DFT results

## solid Pb(C12H28NP2Te2)2 (C12H28NP2Te2 has SMILES CC(C)P(=[Te])(N=P([Te-])(C(C)C)C(C)C)C(C)C), molecular crystal, space group C2/c, 4 formula units per primitive cell
rev-vdW-DF2 results
average lead–tellurium bond length: 3.114 Å
shortest intermolecular d(H···H): 2.13 Å
shortest intermolecular carbon–hydrogen contact distance: 2.70 Å
shortest intermolecular tellurium–hydrogen contact distance: 3.03 Å
shortest intermolecular lead–tellurium contact distance: 3.51 Å